Calculated properties

Within PBEsol, the band of the antisymmetric deformation of SiH3 bonded to O (2 modes per cell) at the reacting site before the step O-SiH3* + H2O → O-SiH2(OH)* + H2 (earlier: SiH3(NiPr2) binds at O-H and loses NiPr2 as HNiPr2) on α-cristobalite SiO2(101) with a single-silanol density of 4.9 nm⁻² (1.6 nm² per periodic cell) (remark: such values missed their lab check in r2SCAN+rVV10) is found to have a harmonic wavenumber (intensity-weighted mean) of 911 cm-1.

Within rev-vdW-DF2, the band of the rock of SiH2 bonded to two Si (mixed with the rock of GeH2 bonded to two Si; one mode per cell) at the reacting site before the step H* + H* → H2(g) (with both atoms from the first of two neighbouring top atoms that aren't dimerised (SiH-H and GeH-H); each site atom also has an outer H) on H-covered Si(001)-2×1 (2.4 nm² cell) (remark: less sure, as it couples to atoms that were held) is found to have a harmonic wavenumber of 400 cm-1.